| formula | symmetry | case | method | remark | result |
|---|---|---|---|---|---|
| vacant Ge site near the interface between a SiO2 layer and the underlying Si0.5Ge0.5(001) held at the in-plane lattice constant of Si | - | depth 3.3 Å into Si0.5Ge0.5 measured from interface 2, site with 2 Ge and 2 Si bonding partners, Fermi energy at the Si0.5Ge0.5 VBM, μ_Ge referenced to Ge | r²SCAN | one site in one model; a nearby site is lower; a lower state of another sort isn't counted; includes a wider rearrangement of the stack; its rebonding leaves an atom further out short of a bond; not checked against measurements | ΔH_f (q = -2) 4.42 eV |
| hydrogen interstitial (H_i) in a-In-Ga-Zn-O with In:Ga:Zn = 5:1:3 | - | mean over 6 sites with 3 In around the hydroxyl's O, Fermi level at the conduction band minimum, against ½H2 | HSE | a learned potential made the glass; not checked against measurements | charged-state formation energy (q = +1) -0.93 eV |
| CH2CH2OH* on F-precovered Ru(0001), 11.8 F nm⁻² | - | slab cell with a surface area of 1.02 nm² | RPBE//rev-vdW-DF2 | the same calculation in rev-vdW-DF2 missed its lab check on clean surfaces | formation energy referenced to gas-phase CH4, H2O and H2 3.52 eV; coverage-induced change in adsorption energy from the clean surface (positive if weaker) 1.01 eV |
| MoO(acac)2(OH) adsorbed on Mo(111) | - | acac: acetylacetonate | optB88-vdW//rev-vdW-DF2 | the same calculation in rev-vdW-DF2 missed its lab check; close to its periodic image, so may depend on the cell's size | formation energy ΔE_f with respect to solid molybdenum and gaseous CH4, H2O and H2 1.98 eV |
| atomic B adsorbed on Ir(211) precovered with 3.7 B per nm² | - | 1.09 nm² cell | r2SCAN+rVV10//rev-vdW-DF2 | the same calculation in rev-vdW-DF2 missed its lab check on clean surfaces | ΔE_form (ref. BH3(g) and H2(g)) -1.31 eV; coverage-induced change in adsorption energy from the clean surface (positive if weaker) 1.18 eV |
| interstitial oxygen near the SiO2-on-Si0.75Ge0.25(001) interface, Si0.75Ge0.25 strained to Si | - | 1.7 Å into the Si0.75Ge0.25 from interface 1, bonded to 3 Si at charge +2, bonded to 2 Si at charge 0, Fermi level at the VBM of Si0.75Ge0.25, against O2 molecules | HSE | one site in one model; its rebonding leaves an atom further out short of a bond; not checked against measurements | ΔH_f (q = +1) -2.95 eV |
| interstitial O in amorphous In-Zn-O with an In/Zn atomic ratio of 1/2 | - | mean across sites, E_F at CBM, reservoir ½O2 | HSE06 (relaxed in HSE06) | a learned potential made the glass; not checked against measurements, and a related check on crystals missed | charged-state formation energy (q = -2) -0.71 eV |
| interstitial O in the Si4O5N2/Si(001) interface region | - | 0.5 Å into the amorphous Si4O5N2 from interface 1, bonded to 2 Si at charge 0, Fermi level at the VBM of Si, against O2 molecules | r²SCAN | one site in one model; the defect moves or rebonds away from this site; not checked against measurements | ΔH_f (q = 0) -4.74 eV |
| interstitial O near the interface of amorphous Al2O3 on amorphous InGaZn4O7 | - | 0.1 Å into the amorphous Al2O3 from interface 1, bonded to 2 O at charge +2, bonded to 2 Al + 3 Zn at charge -2, Fermi level at the VBM of amorphous InGaZn4O7, against O2 molecules | HSE | one site in one model; includes a wider rearrangement of the stack; the defect moves or rebonds away from this site; not converged with the cell's size; not checked against measurements | ΔH_f (q = -2) 3.95 eV |
| interstitially incorporated O2 molecule in amorphous indium-zinc oxide (In:Zn molar ratio of 1:1) | - | at a site beside a void where it rests at charge 0 as a triplet O2 molecule, with O bonded to Zn at 2.30 Å, In at 2.46 Å, and O bonded to Zn at 2.47 Å, Fermi level at the conduction band minimum, against O2 gas | HSE | a learned potential made the glass; not checked against measurements, and a related check on crystals missed; without dispersion; one site in one model | charged-state formation energy (q = -1) 1.37 eV |
| CCCHCHCC adsorbed on the Si/Ti termination of Ti5Si3(0001) | - | - | rev-vdW-DF2 | this method missed its lab check; the program warned about an electronic state | ΔE_form (ref. CH4(g) and H2(g)) 6.47 eV |
| atomic Al adsorbed on Al/Cu-terminated θ-CuAl2(101) | - | - | r2SCAN+rVV10//rev-vdW-DF2 | the same calculation in rev-vdW-DF2 missed its lab check | ΔE_f (reference: Al(s)) -0.05 eV |
| interstitial O near the a-HfO2/a-InGaZn4O7 interface | - | z = 1.0 Å into a-InGaZn4O7 (z = 0 at interface 2), nearest bonded atoms 2 O at q = +2, 2 Hf and 1 Zn at q = -2, ε_F = ε_VBM of a-InGaZn4O7, μ set by molecular O2 | HSE | one site in one model; not converged with the cell's size; its depth differs with its charge; not checked against measurements | ΔH_f (q = -1) 3.35 eV |
| an O vacancy near the interface of SiO2 on relaxed Si0.25Ge0.75(001) | - | 1.5 Å into the amorphous SiO2 from interface 1, at a site bonded to 2 Si, Fermi level at the VBM of Si0.25Ge0.75, against O2 molecules | HSE | one site in one model; not converged with the cell's size; not checked against measurements | ΔH_f (q = +2) 6.94 eV |
| atomic H adsorbed on Al/Sc-terminated Al3Sc(111) precovered with 2.5 (MeCp) per nm² | - | slab cell with a surface area of 2.03 nm² | RPBE//rev-vdW-DF2 | the same calculation in rev-vdW-DF2 missed its lab check on clean surfaces; the surface itself rearranges; may include a further rebuilding of the surface | E_f [reference species: H2(g)] -0.23 eV |
| an O vacancy holding one H in amorphous In-Sn oxide (In:Sn = 9:1) | - | mean over sites, Fermi level at the conduction band minimum, against ½O2 and ½H2 | HSE06 (relaxed in HSE06) | a learned potential made the glass; not checked against measurements; some of its traps are shallow in r2SCAN, and may ionise in a larger cell; at some sites another trap is over 1 eV lower | charged-state formation energy (q = -1) 5.47 eV |
| adsorbed HCO on the Ni-terminated δ-phase Ni2Si(100) slab (lattice parameters b < a < c) with a preadsorbed Si coverage of 15.3 nm⁻² | - | slab cell with a surface area of 1.05 nm² | optB88-vdW//rev-vdW-DF2 | the same calculation in rev-vdW-DF2 missed its lab check on clean surfaces | formation energy referenced to gas-phase CH4, H2O and H2 0.86 eV; coverage-induced change in adsorption energy from the clean surface (positive if weaker) -0.52 eV |
| CH2CCHCCH2 on the (001) face of Al/Cu-terminated η2-CuAl in the b < c < a setting | - | - | optB88-vdW//rev-vdW-DF2 | the same calculation in rev-vdW-DF2 missed its lab check | ΔE_form (ref. CH4(g) and H2(g)) 5.27 eV |
| fluorine interstitial (F_i) in a-In-Ga-Zn-O with In:Ga:Zn = 3:1:1 | - | site where it relaxes to a fluoride ion in charge state -1, F coordinated to two In atoms at 2.11 and 2.24 Å, E_F at the CBM, relative to ½F2 | r²SCAN | a learned potential made the glass; not checked against measurements; one site in one model | charged-state formation energy (q = -1) -2.91 eV |
| an Al vacancy near the interface of pseudomorphic Al0.5Ga0.5N on GaN(0001) | - | 3.5 Å into the Al0.5Ga0.5N from interface 2, the N face, (000-1), of GaN against Al0.5Ga0.5N, at a site bonded to 4 N, Fermi level at the VBM of GaN, against fcc Al | HSE | one site in one model; the defect moves or rebonds away from this site; not converged with the cell's size; a hybrid's energy for a metal is a doubtful reference; not checked against measurements | ΔH_f (q = +4) 7.70 eV; ΔH_f (q = +3) 7.59 eV |
| interstitial O in amorphous Ga-Zn-O with an Ga/Zn atomic ratio of 2/1 | - | mean across sites, E_F at CBM, reservoir ½O2 | HISS | a learned potential made the glass; not checked against measurements, and a related check on crystals missed | charged-state formation energy (q = 0) 1.06 eV; charged-state formation energy (q = -2) -2.98 eV |
| O interstitial near the interface of SiO2 on the (0001) and (000-1) faces of 4H-SiC, model 3 | - | 2.8 Å into the amorphous SiO2 from interface 1, the Si face, (0001), of 4H-SiC against SiO2, bonded to 2 Si at charge 0, bonded to 2 Si at charge -2, Fermi level at the VBM of 4H-SiC, against O2 molecules | HISS | one site in one model; not checked against measurements | ΔH_f (q = -1) 3.31 eV; ΔH_f (q = -2) 5.80 eV |
| SiHCl2 adsorbate on the Si termination of Mo3Si(110) with an existing CO adlayer (3.0 CO nm⁻²) | - | slab cell with a surface area of 1.35 nm² | RPBE//rev-vdW-DF2 | the same calculation in rev-vdW-DF2 missed its lab check on clean surfaces | formation energy referenced to gas-phase HCl, SiH4 and H2 -1.92 eV; coverage-induced change in adsorption energy from the clean surface (positive if weaker) 0.10 eV |
| Hf(CpH)Cp adsorbed on Hf/N-terminated HfN(100) | - | - | optB88-vdW//rev-vdW-DF2 | the same calculation in rev-vdW-DF2 missed its lab check | formation energy referenced to solid Hf and gas-phase CH4 and H2 8.97 eV |
| CC(O)O(ads) on Rh(100) | - | - | r2SCAN+rVV10//rev-vdW-DF2 | the same calculation in rev-vdW-DF2 missed its lab check | formation energy referenced to gas-phase CH4, H2O and H2 3.39 eV |
| oxygen interstitial (O_i) in a-In-Ga-Zn-O with In:Ga:Zn = 1:3:6 | - | site hosting a peroxo group at defect charge 0, each O bound to two Zn (1.96, 1.98 Å for one and 2.01, 2.07 Å for the other), Fermi level at the bottom of the conduction band, with respect to 1/2 O2 | r²SCAN | a learned potential made the glass; not checked against measurements, and a related check on crystals missed; one site in one model | charged-state formation energy (q = -2) -1.29 eV |
| vacant O site near the amorphous Al2O3/monolayer MoS2 interface | - | in a-Al2O3, 6.3 Å from interface 2, site bonded to 3 Al, E_F at the monolayer MoS2 VBM, referenced to molecular O2 | r2SCAN+rVV10 | one site in one model; includes a wider rearrangement of the stack; not converged with the cell's size; not checked against measurements | ΔH_f (q = 0) 5.85 eV |
| Al vacancy near the interface of SiO2 on polar Al0.25Ga0.75N surfaces | - | 3.1 Å into the Al0.25Ga0.75N from interface 1, the metal face, (0001), of Al0.25Ga0.75N against SiO2, at a site bonded to 4 N, Fermi level at the VBM of Al0.25Ga0.75N, against fcc Al | HSE | one site in one model; the defect moves or rebonds away from this site; a hybrid's energy for a metal is a doubtful reference; not checked against measurements | ΔH_f (q = +2) 7.64 eV |
| oxygen at an interstitial site near the junction of orthorhombic-phase Hf0.5Zr0.5O2(100) and amorphous Al2O3 | - | 2.4 Å into the amorphous Al2O3 from interface 1, bonded to 4 Al at charge 0, bonded to 3 Al at charge -2, Fermi level at the VBM of orthorhombic Hf0.5Zr0.5O2, against O2 molecules | HSE | one site in one model; not converged with the cell's size; not checked against measurements | ΔH_f (q = -1) 3.71 eV; ΔH_f (q = -2) 5.84 eV |
| CH2C(O)CHCO(ads) on Pt(111) | - | - | RPBE//rev-vdW-DF2 | the same calculation in rev-vdW-DF2 missed its lab check | formation energy referenced to gas-phase CH4, H2O and H2 6.69 eV |
| cubic hafnium monocarbide | Fm-3m | neutral hafnium monovacancy (VHf) | r²SCAN | not checked against measurements; the vacancy reconstructs | defect formation energy with the Hf chemical potential set to bulk Hf 9.13 eV |
| cubic AlSc | Pm-3m | neutral scandium monovacancy (VSc), rich limits from the elemental reference phases or the onset of spontaneous vacancy formation, neglecting secondary compound phases | RPBE on r2SCAN geometries | not checked against measurements | E_f (Sc-rich) 1.04 eV; E_f (Al-rich) 0.17 eV |